Computed values

gaseous 1,3-C4H6, name: 1,3-butadiene by G0W0@ωB97X-D3(BJ)//ωB97X-D3(BJ) (remark: not checked against measurements) -> electron binding energy of occupied level 10, numbered downward from the highest with degenerate levels taken together 23.7 eV, electron binding energy of occupied level 11, numbered downward from the highest with degenerate levels taken together 25.6 eV
gaseous SiF(OH)3, name: fluorotrihydroxysilane by G0W0@ωB97X-D3(BJ)//ωB97X-D3(BJ) (remark: not checked against measurements) -> electron binding energy of occupied level 10, numbered downward from the highest with degenerate levels taken together 20.4 eV, electron binding energy of occupied level 11, numbered downward from the highest with degenerate levels taken together 31.9 eV, electron binding energy of occupied level 12, numbered downward from the highest with degenerate levels taken together 32.7 eV, electron binding energy of occupied level 13, numbered downward from the highest with degenerate levels taken together 37.4 eV
gaseous GeH2(NMe3), name: dihydrido(trimethylamine)germanium by G0W0@ωB97X-D3(BJ)//ωB97X-D3(BJ) (remark: not checked against measurements) -> electron binding energy of occupied level 10, numbered downward from the highest with degenerate levels taken together 20.8 eV, electron binding energy of occupied level 11, numbered downward from the highest with degenerate levels taken together 23.8 eV, electron binding energy of occupied level 12, numbered downward from the highest with degenerate levels taken together 29.8 eV
gaseous SiH(OH)3, name: trihydroxysilane by G0W0@ωB97X-D3(BJ)//ωB97X-D3(BJ) (remark: not checked against measurements) -> electron binding energy of occupied level 10, numbered downward from the highest with degenerate levels taken together 31.6 eV, electron binding energy of occupied level 11, numbered downward from the highest with degenerate levels taken together 32.3 eV